PBEsol predicts that ZnPd2Al4 [Cmmm] has a formation energy of -0.49 eV atom⁻¹.

LDA gives MgGaAlS₃Te [P1] (remark: doubtful: it includes the strain energy of another functional's geometry) a formation energy of -0.95 eV atom⁻¹.

optB88-vdW predicts that YFeSi [P4/nmm] has a formation energy of -0.65 eV atom⁻¹.

BEEF-vdW predicts that ZnAlAsSe [R3m] has a formation energy of -0.60 eV atom⁻¹.

LDA predicts that Ta₄AuSiC₂ [P6̄m2] has a formation energy of -0.53 eV atom⁻¹.

MACE-MPA-0 (machine-learned potential) gives Cs₃RbAu₂Sb₂ [Pm] a formation energy of -0.50 eV atom⁻¹.

MACE-MPA-0 (machine-learned potential) gives Ta₅Mo [Cmmm] a formation energy of -0.06 eV atom⁻¹.

LDA predicts that Sc₂Si₂O₇ [P2₁/c] (remark: doubtful: it includes the strain energy of another functional's geometry) has a formation energy of -3.56 eV atom⁻¹.

HSE06 predicts that Hg4ZnS4Te [Imm2] has a formation energy of -0.36 eV atom⁻¹.

PET-OMat-S (machine-learned potential) predicts that HfZr₂Zn₃ [P4/mmm] has a formation energy of -0.26 eV atom⁻¹.

HSE06 gives Nb₅Cu [Cmmm] a formation energy of 0.08 eV atom⁻¹.

r2SCAN predicts that LiSb₃O₄F₂ [Amm2] has a formation energy of -1.75 eV atom⁻¹.

r²SCAN+SOC predicts that LiAgIn2Se3Te [P1] (remark: doubtful: it includes the strain energy of another functional's geometry) has a formation energy of -0.73 eV atom⁻¹.

LDA gives Cs2Sn2Br4ClI [Amm2] a formation energy of -1.49 eV atom⁻¹.

LDA predicts that AlB₂N₂P [I4̄m2] (remark: doubtful: it includes the strain energy of another functional's geometry) has a formation energy of -0.97 eV atom⁻¹.

SevenNet-0 (machine-learned potential) gives Hf₂OSe [P6₃/mmc] (remark: doubtful: it relaxed to a cell whose proportions differ from the given one's by over 8%) a formation energy of -1.66 eV atom⁻¹.

r2SCAN predicts that RbPbIrH₆ [P3m1] has a formation energy of -0.21 eV atom⁻¹.

PET-OMAD-S (machine-learned potential) gives NaMg₂InSe₃S [Cm] a formation energy of -1.01 eV atom⁻¹.

LDA gives CsYSe₂ [R3m] (remark: doubtful: it includes the strain energy of another functional's geometry) a formation energy of -1.77 eV atom⁻¹.

MS0 predicts that Nb₅MoC₃N₃ [P3m1] has a formation energy of -0.69 eV atom⁻¹.

LDA predicts that Li₂ThGeSe₄ [P2/m] has a formation energy of -1.17 eV atom⁻¹.

LAK predicts that Hf₃Cu₂Zn [P4/mmm] (remark: doubtful: it includes the strain energy of another functional's geometry) has a formation energy of -0.10 eV atom⁻¹.

HSE06 predicts that Cu₂SiTe₃ [Imm2] (remark: doubtful: it includes the strain energy of another functional's geometry) has a formation energy of -0.19 eV atom⁻¹.

LDA predicts that ScRhAu₂ [P4/mmm] has a formation energy of -0.74 eV atom⁻¹.